Computed values

| Formula | Symmetry | Theory | avg. NN distance (Bi) [Å] |
|---|---|---|---|
| monoclinic Bi2SSeTe | No. 11 | HSE06+D3 | 2.711 |